First-principles data

With CCSD(T)//ωB97X-D3(BJ), we obtain for the gas-phase dissociative ionization e⁻ + Mo(NtBu)H2 → MoH2⁺ (rearranged) + NtBu + 2 e⁻ (remark: not checked against measurements; a large triples correction) a thermodynamic threshold (T = 0 K) of 11.77 eV.

Calculations on one CH4 molecule in amorphous SiO2 of ordinary density, built by bond switching (at one cell's bottleneck, in a ring of 10 Si and 10 O atoms, centred 2.54 Å from the nearest atom of the undisturbed glass, closest contact H to O 2.16 Å) with r2SCAN on r2SCAN+rVV10 geometries (remark: not checked against measurements; the glass is a bond-switching model) yield a bottleneck energy of the easiest permeation path through the glass, relative to the permeant in vacuum of 0.78 eV and an activation energy for diffusion, from the most stable site to the top of the easiest path through the glass of 0.81 eV.

With HSE06 on r2SCAN+rVV10 geometries, we obtain for a freestanding (100)-oriented monoclinic Hf$_{0.5}$Zr$_{0.5}$O$_{2}$ (P21/c) thin film with a thickness of 6 cation layers (Hf and Zr in alternate planes, bare) (remark: not checked against measurements; the k-mesh can miss a band edge) a bulk-referenced electron affinity (average of the two surfaces) of 3.21 eV.

Calculations on an O atom (in C2H6AlO3; bonded to C and O; accepting an H bond from O) of the adsorbed product of the step O-AlMe2* + O3 → O-AlMe(CH2-OOOH)* (earlier: AlMe3 monomer binds at O-H and loses Me as CH4) on hydroxylated α-Al2O3(0001), with 15.3 bridging OH per nm² (coverage 0.73 per nm²) with r2SCAN ΔSCF on r2SCAN+rVV10 geometries (remark: its lab check passed, but had no case like this; the product may have lower forms; less sure, as electrons probably drifted into a level that the hole pulls down) yield an E$_{B}$(O 1s) (adsorbate-free surface E$_{vac}$ = 0, calibrated to one experimental line) of 537.48 eV, a ΔBE(O 1s) vs. the substrate peak of 3.24 eV and a final-state contribution to the O 1s core-level shift relative to the substrate peak of 0.04 eV.

Calculations on an isolated pair of neutral H and V atoms (lowest electronic state found, relative to the separate atoms) with scalar-relativistic ωB97M-V (remark: not checked against measurements) yield a two-body interaction energy at 0.05 Å separation of 4681.0 eV, a two-body interaction energy at 0.07 Å separation of 2981.1 eV, a two-body interaction energy at 0.1 Å separation of 1775.6 eV, a two-body interaction energy at 0.125 Å separation of 1258.1 eV, a two-body interaction energy at 0.15 Å separation of 939.7 eV and a two-body interaction energy at 0.2 Å separation of 577.7 eV.

Calculations on an In atom (bonded to 5 O; 3.86 Å from the defect) at interstitial H (charge -1; as H on metal; nearest metals Zn at 1.7 Å, In at 1.9 Å, Zn at 2.7 Å, In at 2.9 Å and Ga at 3.3 Å) in non-crystalline InGaZnO$_{4}$ with LAK on r2SCAN geometries (remark: such values missed their lab check, which had only other elements; a learned potential made the glass; usually not the lowest form at this charge; includes a lasting rearrangement of the glass) yield a C_Q (e²qQ/h) of ¹¹⁵In of -96 MHz.

With r2SCAN+rVV10, we obtain for FE-phase HfO$_{2}$ (Pca21) with [Al] = 6.25% of cation sites, compensating [V_O] = 1.56% of O sites and the dopants filling consecutive cation c-planes one by one (stress-free, Hf30Al2O63 cell, lowest unconstrained path found for polarization reversal in 32 formula units) (remark: not checked against measurements) an energy barrier for polarization reversal of 55.5 meV per formula unit.

With CCSD(T)//PBE0-D3(BJ), we obtain for the gas-phase reaction BH3 + H2S → BH2(SH) + H2 (remark: not checked against measurements) a heat of reaction at 298 K (ΔH, negative if exothermic) of -87.5 kJ/mol.

Calculations on wurtzite Al0.67Sc0.33N with La on 8.33% of the cation sites (stress-free, one quasi-random Al28Sc16La4N48 cell) with LDA yield a low-frequency dielectric constant for E ⊥ c, clamped cell of 11.76 and a static dielectric constant along c at fixed strain of 16.01.

Calculations on an O atom (bonded to 2 Si at 1.63 to 1.64 Å with an angle of 121°; 2.8 Å from the defect's centre; 2.1 Å into the amorphous SiO2 from the interface) at an O vacancy (charge 0; 2.5 Å into the amorphous SiO2 from the interface) in a stack of SiO$_{2}$/Si(110) interface with HSE06 ΔSCF (remark: atoms' shifts narrowly missed their lab check; one small model of the interface) yield an O 1s XPS peak shift toward higher binding energy from the average position inside the amorphous SiO$_{2}$ before the defect is introduced of -0.77 eV.

With r2SCAN, we obtain for the hydrogen-oxygen pair (H$_\text{i}$–O$_\text{i}$) in α-Ge (at the measured lattice, charge +1, C2 symmetry, local vibrational mode: the 5th highest of 5) a lower of the kinetic energy distribution (KED) fractions for the 2 germanium atoms 1.90 Å from the defect's oxygen of 0.03 and an angle between ⟨111⟩ and the displacement of the defect H atom of 16 °.

Calculations on cyclo[C(CH$_{2}$CH$_{3}$)(SiCl$_{3}$)CHCHCHCH] on the Si termination of IrSi(011) (axis setting b < a < c) with rev-vdW-DF2 yield a d$_{min}$(C–Si), adsorbate C to surface Si of 1.93 angstrom, a d$_{min}$(C–Ir), adsorbate C to surface Ir of 2.29 angstrom, a maximum C–C bond distance in the adsorbate of 1.57 angstrom, a d_C–Si of the adsorbed species of 1.91 angstrom and a d_Si–Cl of the adsorbed species of 2.06 angstrom.

With HSE06, we obtain for the oxygen–nitrogen-vacancy complex in the vicinity of the Si(001)–Si$_{3}$N$_{4}$ interface (0.1 Å into the Si from interface 1) (remark: one site in one model) a net magnetic moment (spin only) in charge state +1 of 0.00 μB, a closest-neighbor bond length of the O atom, to Si, charge state +1 of 1.673 angstrom and an IAO atomic charge of O for the defect in charge state +1 of -0.90 e.

With B2GP-PLYP-D3(BJ)//ωB97X-D3(BJ), we obtain for the gas-phase dissociative ionization e⁻ + BMe2(OAc) → BMe2 + OAc⁺ (rearranged) + 2 e⁻ (remark: not checked against measurements) a thermodynamic threshold (T = 0 K) of 13.23 eV.

Calculations on the oxygen-oxygen pair (O$_\text{i}$–O$_\text{i}$) in c-Si (charge 0, Cs symmetry, local vibrational mode: the 2nd highest of 4, an asymmetric Si-O-Si stretch) with HSE06 at r2SCAN's lattice yield an ω$_{harm}$ (64-site cell, 1 k-point) of 1016 1/cm.

With HSE06 ΔSCF on r2SCAN+rVV10 geometries, we obtain for a Cl atom (bonded to Al; accepting an H bond from O) of intact adsorbed AlMe2Cl on amorphous HfO$_{2}$ surface at a coverage of 6.7 OH per nm² (coverage 0.84 per nm²) (remark: not checked against measurements; one small patch, and a learned potential made the glass) a core-level Cl 2p3/2 binding-energy shift (relative to Cl bonded to Al in gaseous AlMe2Cl) of -2.20 eV.

With LDA, we obtain for the polar Pca2₁ phase of ZrO$_{2}$ with 6.25 cat.% Ti ((111) film at -2% biaxial strain, one quasi-random Zr30Ti2O64 cell) (remark: not checked against measurements) a mean strain-clamped static permittivity, electronic plus ionic of 24.8, a through-thickness static dielectric constant at fixed strain of 26.2, an average ion-clamped dielectric constant ε$_{∞}$ of 5.65, a static dielectric constant along the long a axis at fixed strain of 21.5, a κ along b (static, fixed strain) of 26.7 and a static dielectric constant parallel to the polarization axis c at constant strain of 26.2.

With LAK on r2SCAN geometries, we obtain for a Zn atom (bonded to 4 O; 3.79 Å from the defect) at interstitial H (charge -1; as H on metal; nearest metals Zn at 1.6 Å, In at 2.1 Å, In at 2.9 Å, In at 3.0 Å and In at 3.1 Å) in amorphous mixed oxide of indium, gallium and zinc in the atomic proportions 4:2:3 (remark: such values missed their lab check; a learned potential made the glass; usually not the lowest form at this charge) a ⁶⁷Zn quadrupole coupling constant (C_Q) of -19.8 MHz.

Calculations on a Zn atom (neighbours O at 1.99, 2.01, 2.02 and 2.05 Å; nearest metal Zn at 3.13 Å; 2.4 Å from the defect) at interstitial H (charge 0; as H on metal; nearest metals In at 1.9 Å, Ga at 2.0 Å, Zn at 2.4 Å, In at 3.5 Å and Zn at 3.6 Å) in amorphous mixed oxide of indium, gallium and zinc in the atomic proportions 3:1:1 with LAK on r2SCAN geometries (remark: a learned potential made the glass; the structure isn't a minimum in HSE06; the isotropic part lacks core polarization; this form is never the stable one in HSE06) yield a ⁶⁷Zn isotropic hf coupling of -16.7 MHz, a ⁶⁷Zn hyperfine coupling A$_{xx}$ (smallest-magnitude principal value) of -16.3 MHz, a ⁶⁷Zn hyperfine coupling A$_{yy}$ (intermediate-magnitude principal value) of -16.8 MHz and a ⁶⁷Zn hyperfine principal value (largest in magnitude) of -17.0 MHz.

Calculations on CpH/Ru(10$\bar{1}$5) with r2SCAN+rVV10//rev-vdW-DF2 (remark: the same calculation in rev-vdW-DF2 missed its lab check on binding energies) yield a harmonic ΔG$_{ads}$ at 200 °C, 10 Pa of -1.85 eV, a harmonic ΔG$_{ads}$ at 300 °C, 10 Pa of -1.58 eV and a harmonic ΔG$_{ads}$ at 400 °C, 10 Pa of -1.31 eV.

Calculations on the reaction O-H* + InCl3 → O-InCl2* + HCl (first ligand exchange) on (010)-oriented β-Ga$_{2}$O$_{3}$ with a hydroxylated surface, 5.8 terminal and 5.8 bridge-bonded OH per nm² (1.37 nm² cell) with r2SCAN+rVV10 yield a zero-point correction to E$_{ads}$ before reaction of 0.05 eV and a ZPE(separated products) − ZPE(separated reactants) of -0.13 eV.

Calculations on the isolated neutral Zn–Ru diatomic system (lowest electronic state found, spin-unrestricted) with scalar-relativistic r2SCAN yield a spin-squared expectation value ⟨S²⟩ at 1.3 Å of 0.00, a spin-squared expectation value ⟨S²⟩ at 1.4 Å of 0.00, a spin-squared expectation value ⟨S²⟩ at 1.5 Å of 2.03, a spin-squared expectation value ⟨S²⟩ at 1.6 Å of 2.02, a spin-squared expectation value ⟨S²⟩ at 1.8 Å of 2.02 and a spin-squared expectation value ⟨S²⟩ at 2 Å of 2.02.

Calculations on single Mg atom on freestanding 1T-ZrS$_{2}$ monolayer with two S vacancies at nearest sites on opposite faces (where it lands) with r2SCAN+rVV10 (remark: the spin state depends on the k-mesh) yield a μ_Mg (Hirshfeld) of 0.00 μB and a total spin moment of the cell of 0 μB.

Calculations on the gas-phase reaction HfCpCl3 → HfCl3 + Cp with a collision-limit estimate on CCSD(T)//PBE0-D3(BJ) (remark: not checked against measurements) yield an upper-bound log10 k(p→∞) at 200 °C, with k in s⁻¹ of -27.5, an upper-bound log10 k(p→∞) at 300 °C, with k in s⁻¹ of -19.2 and an upper-bound log10 k(p→∞) at 400 °C, with k in s⁻¹ of -13.3.

With HSE06 + transition-state theory with a kT/h prefactor, we obtain for three-coordinated Si defect (2 × Si, 1 × O neighbors) near the interface of Si(001) with a SiO$_{2}$/HfO$_{2}$ stack, SiO$_{2}$ next to the Si (0.5 Å into the Si from interface 4, the lower (001) face of Si against SiO2, total charge 0, reaction: Si-H + H2O → Si-OH + H2) (remark: one path at one site in one model; the molecule starts bonded to another atom; not checked against measurements) a decadic logarithm of the forward rate constant in 1/s, corrected for zero-point energy, at 125 °C of -15.7 and a decadic logarithm of the forward rate constant in 1/s, corrected for zero-point energy, at 400 °C of -3.8.

With r2SCAN, we obtain for a cobalt interstitial (Co$_\text{i}$) in 4H-SiC (net spin 1 μB at charge 0 and 0 μB at charge -1) (remark: one charge is never the lowest (negative U); such values missed their lab check) an E$_{rel}$ (q = 0, from the q = -1 geometry) of 0.32 eV, a mean number of phonons emitted (Huang–Rhys factor) on relaxing in charge state 0 from the charge -1 geometry of 5.0, an effective vibrational energy ħΩ of the charge 0 state along the 0/-1 configuration coordinate of 54 meV, an E$_{rel}$ (q = -1, from the q = 0 geometry) of 0.32 eV, a mean number of phonons emitted (Huang–Rhys factor) on relaxing in charge state -1 from the charge 0 geometry of 4.8 and an effective vibrational energy ħΩ of the charge -1 state along the 0/-1 configuration coordinate of 56 meV.

Calculations on Ca and Ta co-doped wurtzite AlN (16.7% and 8.33% of cation sites, respectively) (stress-free, one quasi-random Al36Ca8Ta4N48 cell) with HSE06 yield a longitudinal sound velocity v$_{33}$^D of 8.29 km s⁻¹.

Calculations on gaseous CH2SiMe3 (name: trimethylsilylmethyl radical) with B2GP-PLYP-D3(BJ)//ωB97X-D3(BJ) yield an electron affinity E(optimized neutral) − E(optimized anion) of 0.79 eV.

With r2SCAN+rVV10, we obtain for an O atom (bonded to W) of gaseous tetrachlorooxotungsten (WOCl4) (isolated molecule) a bond length d(O-W) of 1.67 angstrom.

With transition-state theory on r2SCAN+rVV10, we obtain for the reaction HfCp(NMe2)3 → Hf(C5H5)(NMe2)2* + NMe2* (HfCp(NMe2)3 = (cyclopentadienyl)tris(dimethylamido)hafnium) at a full inhibitor layer of butanal (bound by butanal → C4H7O* + ½ H2; 4.0 per nm²) on bare tungsten(110) (1.48 nm² cell, gas at 10 Pa) (remark: not checked against measurements; from a constrained structure, not a true saddle; the inhibitors move aside, over an unknown barrier; with estimated vibrations) a log10 of the prefactor of the reaction from the adsorbed state in s⁻¹ at 250 °C of 8.2 and a base-10 logarithm of the unimolecular rate constant from the adsorbed state in s⁻¹ at 250 °C of -26.8.

With rev-vdW-DF2, we obtain for an adlayer of Cp on Si-terminated MnP-type RhSi(011) (axes b < a < c) (1.58 nm² cell) (remark: a forced packing, past saturation) a work function Φ at 5.7 nm⁻² of 4.25 eV and a mean Bader charge per adsorbate at 5.7 per nm² of -0.56 e.

With r2SCAN on r2SCAN+rVV10 geometries, we obtain for a surface Co atom (bonded to H and 9 Co, and to Si of the adsorbate; 0.1 Å above the adsorbate-free surface's top heavy atom) beside reacted SiHCl3 (split into Cl2Si (on Co), H (on Co) and Cl (on Co)) on clean (0001) surface of cobalt (coverage 1.19 per nm²) (remark: other products may be lower) a Bader effective charge of cobalt in the ground state of -0.08 e, a q$_{Bader}$(Co) with the core hole (hole charge included) of -0.14 e, a Co atomic spin moment (ground state) of 1.43 μB and a local spin moment m$_{s}$(Co) with the core hole present of 0.26 μB.